DFT results

| Crystal | Symmetry | Functional | Result | experimental value |
|---|---|---|---|---|
| C10H8HgI2N2S2 | C2/c | r²SCAN+rVV10 | a-axis hole effective mass 0.79 mₑ; m*_h,b 11 mₑ | - |
| MgSnVCl6 | P-31c | r²SCAN+U | modulus of the V atomic spin moment with SO coupling 2.49 μ_B | - |
| Ba2Ca3InAl5 | P-6m2 | r2SCAN | minimum Al–Al interatomic distance 2.70 Å; nearest-neighbour bond length d(Ca–Al) 3.31 Å; nearest-neighbour bond length d(Ca–In) 3.33 Å; nearest-neighbour bond length d(Ba–Al) 3.55 Å | - |
| GaP3O9 | Cc | r2SCAN | electron effective mass m_n* (density of states) 0.54 mₑ; effective density of states in the conduction band at 300 K 9.9e+18 cm^-3; gap to the next-higher conduction band 1.64 eV; m_h 6.4 mₑ; valence-band density-of-states effective mass 9.5 mₑ; N_v at 300 K 7.3e+20 cm^-3 | - |
| C12H17N3O2 | P-1 | r²SCAN+rVV10 | nearest-neighbour bond length d(H–N) 1.02 Å; nearest-neighbour bond length d(H–O) 1.04 Å; nearest-neighbour bond length d(C–H) 1.08 Å; nearest-neighbour bond length d(C–O) 1.24 Å; nearest-neighbour bond length d(C–N) 1.33 Å | - |
| FrNiPdF5 | Imma | r²SCAN+U | mean atomic spin moment of nickel including its induced spin density 2 μ_B | - |
| Hf2GaC | R3m | r2SCAN | electric field gradient V_zz at Ga -16.7 ×10²¹ V/m²; Ga-site field-gradient asymmetry parameter 0.00; magnitude of the Ga quadrupole coupling constant 69.1 MHz; frequency of the uppermost Ga NQR line 34.5 MHz; electric field gradient V_zz at C 0.34 ×10²¹ V/m²; C-site field-gradient asymmetry parameter 0.00 | - |
| C4H10N8O6Sr | P-1 | r²SCAN+rVV10 | single-crystal elastic constant C24 -10.5 GPa; single-crystal elastic constant C25 4.6 GPa; single-crystal elastic constant C26 -21.1 GPa; single-crystal elastic constant C34 -21.0 GPa; single-crystal elastic constant C35 3.9 GPa; single-crystal elastic constant C36 -3.2 GPa | - |
| LaZn12 | I4/mmm | r2SCAN | ω_p 5.46 eV; rms electron group velocity at E_F 9.49 ×10⁵ m/s; figure of merit ρ_0λ 16.7 ×10⁻¹⁶ Ω m²; ω_p,min 4.79 eV; max. plasma freq. 6.61 eV; resistivity–mean free path product along the best axis 11.6 ×10⁻¹⁶ Ω m² | - |
| Li4RuH6 | R-3c | r2SCAN | modulus of rigidity (G) 27.0 GPa; tensile modulus 61.8 GPa; Poisson's ratio 0.14; mass density 2.39 g/cc; inverse volume compressibility 29.0 GPa; universal anisotropy index A^U 0.90 | - |
| FeTaO4 | P2/c | r²SCAN+U | single-crystal elastic constant C46 1.7 GPa | - |
| Ta6W5Ir | Immm | r2SCAN | nearest-neighbour bond length d(Ta–W) 2.77 Å; nearest-neighbour bond length d(Ta–Ir) 2.79 Å | - |
| Sc2IrCuIn4 | Amm2 | r2SCAN | average volume per atom 20 A^3/atom | - |
| C6H8Cl2N2Pd | P2/c | r2SCAN | r²SCAN bandgap excluding SOC 1.56 eV | - |
| K2ScSbTe4 | P2/m | r²SCAN+rVV10 | nearest-neighbour bond length d(Sc–Te) 2.96 Å; nearest-neighbour bond length d(Sb–Te) 3.06 Å; nearest-neighbour bond length d(K–Te) 3.44 Å | - |
| AgAlO2 | Pna21 | HSE06 | calculated bandgap 2.4 eV | band gap = 2.95 eV (orthorhombic β) |
| CeCm3(PO4)4 | Cm | r²SCAN+U shifted to the HSE06 gap | RI at 589 nm (41° from the c axis) 1.73; RI at 589 nm (along b) 1.73; refractive index n at 49° from [100] (λ = 589 nm) 1.80 | - |
| Li4Cr3Ti5O16 | Cm | r²SCAN+U | magnetization 0.042 T | - |
| La2Pt3SnSi4 | P-4m2 | r2SCAN | heat of formation -1.0 eV/atom | - |
| K2Pu3O8(SeO3)2 | P-1 | r²SCAN+U | modulus of the Pu atomic spin moment with SO coupling 1.55 μ_B; spin contribution to the total magnetic moment with SOC 5.60 μB per formula unit | - |
| MgFeGeO4 | Imma | r²SCAN+U | m_e* 0.41 mₑ | - |
| Sr2NiO3F | I4mm | r²SCAN+U | L* value 42; colour parameter a* -12; CIE b* -2; C* 12 | - |
| Y4Cu2AgAl | R-3m | r2SCAN | spectral width of the hyperbolic regime 0.00 eV; mean imaginary part of the interband dielectric function from 800 to 2500 nm 27 | - |
| Ni3Zn4 | P63/m | r2SCAN | nearest-neighbour bond length d(Ni–Zn) 2.49 Å; minimum Zn–Zn interatomic distance 2.52 Å | - |